First-principles data

Q: What does r²SCAN+DMFT at 600 K give for cubic RuO2 [Pa-3] (remark: with mostly assumed scattering)?
A: The electronic thermal conductivity κ_e in the paramagnetic state at 600 K from DMFT is 15.3 W/m-K.

Task: estimate the r²SCAN result for tetragonal BeGa2O4 [I-4].
Answer: density 4.69 g/cm3, E_hull (compound itself excluded from the hull) 117 meV per atom and cohesive energy (E_coh) 5.20 eV/atom

Q: What does r²SCANh give for monoclinic Re3CoOs [P21/m]?
A: The density is 19.58 g/cm3 and the E_hull (compound itself excluded from the hull) is 84 meV per atom.

Task: estimate the Boltzmann equation in PET-MAD, on a structure that the potential relaxed and DFT didn't result for Be2GeO4 [R-3] (temperature: 300).
Answer: proportion of lattice thermal conductivity due to interband phonon tunnelling at 300 K (Boltzmann transport, machine-learned interatomic potential) 1.75 %, four-phonon scattering fraction for heat-carrying phonons at 300 K (BTE, MLIP) 2.9 %, MLIP-BTE mean free path Λ_50 at 50% thermal conductivity accumulation at 300 K 230.8 nm, κ_lat (a axis, 300 K, MLIP-BTE) 25.80 W/m-K, κ_L along b at 300 K (BTE, MLIP) 25.80 W/m-K and κ_L,c(300 K) from MLIP + phonon BTE 38.23 W/m-K

Q: What does r²SCAN give for triclinic Sc4Hf3O12 [P-1]?
A: The heat of formation is -3.82 eV/atom.

Task: estimate the r²SCAN result for orthorhombic Zn3WN4 [Pmn21].
Answer: G 67 GPa and tensile modulus 176 GPa

Task: estimate the r²SCAN result for Ga2Ge2As [I41/amd].
Answer: magnetic moment per atom 0.00 μB per atom

Task: estimate the anisotropic Eliashberg theory in r²SCAN result for ScPd2Si [Cmcm].
Answer: superconducting transition temperature from anisotropic Eliashberg theory with the r2SCAN functional 0.1 K

Task: estimate the GGA-PBEsol result for Be10O7N2 [P3m1] (temperature: 300, grain: 20).
Answer: lattice thermal conductivity along the most conductive direction at 300 K from the Boltzmann transport equation with PBEsol 165.21 W/m-K, orientation-averaged κ_ph at 300 K with all elements monoisotopic, from PBEsol Boltzmann transport 135.38 W/m-K, proportion of heat-carrying phonon scattering caused by 4-phonon interactions at 300 K (Peierls-Boltzmann equation, DFT-PBEsol) 4.2 %, thermal-conductivity-weighted median phonon mean free path Λ_50 at 300 K (Boltzmann transport, PBEsol) 56.2 nm, PBEsol lattice thermal conductivity κ_a at T = 300 K from the Peierls–Boltzmann equation 165.21 W/m-K and BTE-calculated LTC parallel to the b axis at 300 K using the PBEsol functional 165.21 W/m-K

Task: estimate the the bands' velocities (r²SCAN, with PBEsol's spin-orbit correction) result for ZrTaC2 [R-3m].
Answer: r2SCAN plasma energy including any spin-orbit correction 6.21 eV

Q: What does Boltzmann equation in the hybrid HSE06, with Sn's mass set to 72.6 give for rutile SnO2 [P42/mnm] (temperature: 300, mass of: Sn, mass: 72.6)?
A: The wave-like tunneling fraction of κ_L at 300 K from the HSE06 Boltzmann transport equation with one element's atomic mass altered is 0.41 %, the four-phonon scattering fraction for heat-carrying phonons at 300 K (BTE, HSE06, one element's mass changed) is 3.6 %, the MFP above which phonons carry half of the heat at 300 K (HSE06 Boltzmann transport, mass of one element altered) is 75.4 nm, the κ_L along a at 300 K (HSE06 BTE, one element's mass changed) is 42.36 W/m-K, the lattice thermal conductivity along the b axis at 300 K from the Boltzmann transport equation in HSE06 with the atomic mass of one element changed is 42.36 W/m-K and the κ_lat,c (300 K, BTE, HSE06, mass substitution on one element) is 66.44 W/m-K.

Task: estimate the r²SCAN+U result for orthorhombic VO2F [Cmm2].
Answer: heat of formation -2.41 eV/atom